At the r2SCAN+rVV10 level, cubic Fr2KYCl6 (Fm-3m) shows an average Bader volume of Fr of 46.2 Å3, an average Bader volume of K of 18.9 Å3, an average Bader volume of Y of 13.5 Å3 and an average Bader volume of Cl of 36.0 Å3.
According to DFT-r2SCAN, monoclinic Sr3Pd2Ge4 (C2/m) has a V_zz at the Pd nucleus of -7.73 ×10²¹ V/m², an EFG asymmetry (Pd) of 0.72, a magnitude of C_Q(Pd) of 123 MHz and a highest-frequency Pd NQR line of 34.2 MHz.
According to DFT-r2SCAN, orthorhombic Cu2CoGeSe4 (Pmn2_1) has a calculated electronic band gap of 0.58 eV.
According to DFT-r2SCAN, HfRhIrSn (I-4m2) has a closest Hf–Ir contact distance of 2.83 Å, a closest Hf–Rh contact distance of 2.83 Å and a closest Rh–Sn contact distance of 2.83 Å.
At the DFT-r2SCAN level, MgCoRuP2 (I-4m2) shows a Co 3d projected DOS at the Fermi level (states/eV per Co atom) of 0.50, a Ru 4d projected DOS at the Fermi level (states/eV per Ru atom) of 0.39 and a P 3p projected DOS at the Fermi level (states/eV per P atom) of 0.17.
At the DFT-r2SCAN level, Ca2MgAg3Sn4 (P-4m2) shows a real dielectric function ε_1(633 nm) of 0.60 and an absorptive part ε_2 of the complex permittivity for 633 nm light of 16.
According to r2SCAN+rVV10, BaCaTe2 (R-3m) has an electron DOS effective mass of 0.96 m_e, a conduction band effective density of states N_c at 300 K of 2.4e+19 per cm³, an energy distance from the lowest conduction band to the next of 2.30 eV, a m_h* of 0.58 m_e, a m_h* (DOS) of 0.57 m_e and a N_V (300 K) of 1.1e+19 per cm³.
At the DFT-r2SCAN level, Bi2OSe2 (Ibam) shows a closest Bi–O contact distance of 2.36 Å and a closest Bi–Se contact distance of 2.76 Å.
At the r2SCAN+rVV10 level, rhombohedral Cs3Tm3PuS8 (R-3m) shows an in-plane (ab) hole effective mass of 1.3 m_e and a m*_h,∥c of 10 m_e.
According to DFT-r2SCAN, trigonal Pu2O2(CN2) (P-3m1) has a net spin moment of 0.00 Bohr magnetons per atom.
According to r2SCAN+rVV10, monoclinic In3SnSe6 (P2_1/m) has a closest In–Se contact distance of 2.66 Å and a closest Sn–Se contact distance of 2.74 Å.
According to DFT-r2SCAN, tetragonal Ti2WCu (P4/mmm) has a G of 54.9 GPa, a Young's modulus E of 148 GPa, a lateral contraction ratio ν of 0.35, a ρ of 9.39 g/cm3, a bulk modulus −V(∂P/∂V) of 159 GPa and an A_U of 0.16.